DFT results

## silicon (100) surface, 2×1 dimer reconstruction, with one hydrogen atom on each dimer atom, reaction [C4H9O3P]H* + Hf(NMe2)4 → [C4H9O3P]Hf(NMe2)3* + HNMe2 (Hf(NMe2)4 = tetrakis(dimethylamido)hafnium) at a full inhibitor layer of butylphosphonic acid (bound by BuPO3H2 + H* → PC4H10O3* + H2; 5.1 per nm²), 1.18 nm² slab cell, gas phase at 10 Pa
transition-state theory on optB88-vdW//r2SCAN+rVV10 results
remark: not checked against measurements; from a constrained structure, not a true saddle; with estimated vibrations
activation energy for reaction out of the adsorbed state from the Arrhenius equation at 250 °C: 4.53 eV
lg(k/s⁻¹) for the reaction starting from the adsorbed state, 250 °C: -33.8
log10 of the reactive sticking probability at 250 °C: -43.4

## amorphous SiO₂ surface with an OH density of 4.1 nm⁻², reaction [C4H10O3P]* + Mo(CO)6 → [C4H10O3P]Mo(CO)5* + CO at a full inhibitor layer of butylphosphonic acid (bound by BuPO3H2 + OH* → PC4H10O3* + H2O; 3.4 per nm²), 1.45 nm² slab cell, gas phase at 10 Pa
transition-state theory on rev-vdW-DF2//r2SCAN+rVV10 results
remark: not checked against measurements; an unconfirmed saddle; one patch of a glass that a learned potential made; the slab has a lower form; with estimated vibrations
activation energy for reaction out of the adsorbed state from the Arrhenius equation at 250 °C: 1.36 eV
lg(k/s⁻¹) for the reaction starting from the adsorbed state, 250 °C: -0.1
log k_b (base 10, backward reaction, s⁻¹) at 250 °C: 11.1
log10 of the reactive sticking probability at 250 °C: -12.4